Fe5SiB2 in I4/mcm, interstitial Cl | DFT-r2SCAN | Cl binding energy (one added atom): -4.91 eV | change in cell volume induced by one extra chlorine atom: 17.5 Å³ | ΔM_tot of the cell on adding one Cl atom: -0.52 μB
CdZn3Se4 in P-43m, no. 215, Cl interstitial defect (Cl_i) | DFT-r2SCAN (remark: with the framework broken) | Cl binding energy (one added atom): -1.35 eV
AgSn2Sb3 in Cc, no. 9, Cl interstitial defect (Cl_i) | r2SCAN+rVV10 (remark: with the framework broken) | Cl binding energy (one added atom): 0.34 eV
Co4Ni3 in P63/m, no. 176, Cl interstitial defect (Cl_i) | DFT-r2SCAN | Cl binding energy (one added atom): -4.64 eV | change in cell volume induced by one extra chlorine atom: 23.4 Å³ | ΔM_tot of the cell on adding one Cl atom: -0.03 μB
D03 TaW3, Cl interstitial defect (Cl_i) | DFT-r2SCAN | Cl binding energy (one added atom): -6.49 eV | change in cell volume induced by one extra chlorine atom: 20.3 Å³ | ΔM_tot of the cell on adding one Cl atom: 0.00 μB
V5SiC2 in I4/mcm, no. 140, Cl interstitial defect (Cl_i) | DFT-r2SCAN (remark: with the framework broken) | Cl binding energy (one added atom): -5.42 eV
Pd7SnP2 in I4/mmm, interstitial Cl | DFT-r2SCAN (remark: in a cell of 20 atoms) | Cl binding energy (one added atom): -0.53 eV | change in cell volume induced by one extra chlorine atom: 26.6 Å³
C49 HfSi2 in Cmcm, interstitial Cl | DFT-r2SCAN (remark: with the framework broken) | Cl binding energy (one added atom): -4.36 eV
Hf3AlC2 MAX phase in P63/mmc, interstitial Cl | DFT-r2SCAN | Cl binding energy (one added atom): 0.28 eV | change in cell volume induced by one extra chlorine atom: 13.4 Å³ | ΔM_tot of the cell on adding one Cl atom: 0.00 μB
LaNi4Si in Cmmm, no. 65, Cl interstitial defect (Cl_i) | DFT-r2SCAN | Cl binding energy (one added atom): -1.76 eV | change in cell volume induced by one extra chlorine atom: 13.9 Å³ | ΔM_tot of the cell on adding one Cl atom: 0.00 μB
Zr6O2N in Pnnm, no. 58, Cl interstitial defect (Cl_i) | DFT-r2SCAN (remark: with one O atom pushed out of its site, with the framework broken) | Cl binding energy (one added atom): 0.59 eV
Zr4InN2 in Cmcm, interstitial Cl | DFT-r2SCAN (remark: with the framework broken) | Cl binding energy (one added atom): -1.99 eV